DFT results

formula	symmetry	case	method	remark	result
Al6C3N2	R-3m, #166	platinum substitutional on aluminum (PtAl) (next to 1 C and 3 N), 1/24 substitution	ωB97X	doubtful	computed largest eigenvalue gap in the neighborhood of the Fermi level 0.373 eV; computed electronic gap between occupied and empty levels 0.000 eV; net spin magnetisation per cell 0.500 μ_B; maximum spin magnetic moment on a single atom 0.291 μ_B
Cu2HgSiS4	I-42m, #121	-	DFT (PBEsol)	-	harmonic mean of the directional hole effective masses 0.332 mₑ; modulus of rigidity (Hill average) 30.22 GPa; E_VRH 81.02 GPa; c11 112.1 GPa; c12 74.74 GPa; c13 71.02 GPa
praseodymium tetraboride	P4/mbm, #127	(100)-oriented surface, t_film = 3.6 Å	r2SCAN+SOC	-	net magnetic moment μ 0.42 μB/atom
RbAgS3	-	(001) film, thickness: approx. 10 Å, indexing: ordered cell, substitution: Se for outermost S	DFT (PBEsol)	-	computed band gap 1.36 eV
Cd3ZnS2Se2	Amm2, #38	(010)-oriented surface, t_film = 5.3 Å	DFT-LDA	doubtful: it includes the strain energy of another functional's geometry	surface energy γ 0.68 J/m²
γ-trititanium pentaoxide	-	boron substitutional on oxygen (BO) (site 1 of 3), 1/20 substitution	HSE06 hybrid DFT	doubtful: the cell isn't fully relaxed	D(E) averaged from about 0.4 eV below to about 0.4 eV above EF 0.144 states/eV per atom
Li2CO3	P63/mcm	neutral O interstitial, 36-atom cell, from the pure elements	BLYP	doubtful: it includes the strain energy of another functional's geometry	energy of formation 3.28 eV
MgFeO2	P4/mmm	-	SevenNet-l3i5 (machine-learned potential)	-	formation energy referenced to the Fm-3m phases of FeO and MgO 91.28 meV per atom
Cu2SiSe3	Imm2, #44	-	DFT (PBEsol)	-	min. optical phonon freq. at Γ (imag. as negative) 51.74 cm^-1
NbVMo2	Fm-3m, #225	(110)-oriented surface, t_film = 6.6 Å	HISS+SOC	-	workfunction 4.77 eV
Ba5Bi3	P6_3/mcm, #193	tellurium substitutional on bismuth (TeBi), 1/12 substitution	DFT (PBEsol)	-	D(E) averaged from about 0.4 eV below to about 0.4 eV above EF 0.604 states/eV per atom
Pt2Te	C2/m, #12	lead substitutional on platinum (PbPt) (8-fold site), 1/24 substitution	PET-OMAD-S (machine-learned potential)	-	substitutional energy 0.51 eV
CuZn8	I4/mmm, #139	magnesium substitutional on zinc (MgZn) (next to 2 Cu and 10 Zn), 1/24 substitution	HSE06 hybrid DFT	-	substitutional energy -0.10 eV
Ni5SiAs	P4/mmm, #123	-	DFT (PBEsol)	-	average volume per atom 11.5 Å³ per atom
CsPrS2	R-3m	(11-20) surface, 4.2 Å film	DFT (PBEsol)	-	maximum spin magnetic moment on a single atom 1.954 μ_B
Sr2Zn7Al	C222, #21	barium substitutional on strontium (BaSr), 1/6 substitution	DFT (PBEsol)	-	D(E) averaged from about 0.4 eV below to about 0.4 eV above EF 0.487 states/eV per atom
wolframite-type scandium orthotantalate	-	cerium substitutional on scandium (CeSc), 1/4 substitution	PET-OMat-S (machine-learned potential)	-	substitutional energy 0.60 eV
LaY2Fe8Ni	R3m, #160	-	MACE-MPA-0 (machine-learned potential)	-	average volume per atom 15.9 Å³ per atom
Nb2W3Mo4	P-3m1, #164	-	r2SCAN+SOC	-	computed band gap 0.00 eV
In2Se5	I4/m, #87	neutral selenium-site vacancy (VSe) (3-fold site), 28-atom simulation cell	DFT (PBEsol)	-	computed largest eigenvalue gap in the neighborhood of the Fermi level 0.888 eV; computed electronic gap between occupied and empty levels 0.888 eV
Zr2PdAu	P4/mmm, #123	copper substitutional on gold (CuAu), 1/8 substitution	DFT (PBEsol)	-	substitutional energy 0.94 eV
SrLaCuSe3	P2_1/m, #11	(010)-oriented surface, t_film = 10.3 Å	optB88-vdW	-	electron affinity χ 3.76 eV
Mo6BiSe8	R-3, #148	phosphorus substitutional on selenium (PSe) (4-fold site), 1/16 substitution	HSE06 hybrid DFT	doubtful: the cells may differ in a second way, such as a distortion that only some of them made, so their differences needn't come from the stated change	D(E) averaged from about 0.4 eV below to about 0.4 eV above EF 0.329 states/eV per atom
La8IrRuZn6	Cmmm, #65	-	r2SCAN meta-GGA	-	D(E) averaged from about 0.4 eV below to about 0.4 eV above EF 0.708 states/eV per atom; formation energy referenced to the I4/mmm phases of La4RuZn3 and La4IrZn3 -0.611 meV per atom
Ag4Cd2SiGeS4Se4	Amm2, #38	-	B3LYP	-	computed band gap 1.65 eV
La2PtSi2	C2/m, #12	neutral platinum-site vacancy (VPt), supercell size: 30 atoms, reference: pure elements	r2SCAN meta-GGA	-	energy of formation 2.97 eV
MnFe2Al	I4/mmm, #139	cadmium substitutional on aluminum (CdAl), 1/8 substitution	DFT (PBEsol)	doubtful: the moment doesn't fit the electron count, so bands are partly filled on this k-mesh	computed electronic gap between occupied and empty levels 0.000 eV
LaRhAl5	P4/mmm, #123	-	HSE06 hybrid DFT	-	D(E) averaged from about 0.4 eV below to about 0.4 eV above EF 0.228 states/eV per atom
WP4	C2/c, #15	(001)-oriented surface, t_film = 8.1 Å	HSE06 hybrid DFT	-	computed band gap 0.00 eV
TaNbO5	C2, #5	nitrogen substitutional on oxygen (NO) (site 2 of 6), N doping level: 5%	SCAN0	-	computed electronic gap between occupied and empty levels 2.934 eV; net spin magnetisation per cell 1 μ_B; maximum spin magnetic moment on a single atom 0.585 μ_B
SnPt4Se10	P-3m1, #164	neutral selenium-site vacancy (VSe) (site 4 of 5), supercell size: 45 atoms, reference: pure elements	HSE06+D3(BJ)	doubtful: it includes the strain energy of another functional's geometry	energy of formation 2.66 eV
Ag2AlGaS4	C2/m, #12	-	r2SCAN meta-GGA	doubtful	harmonic mean of the directional hole effective masses 0.606 mₑ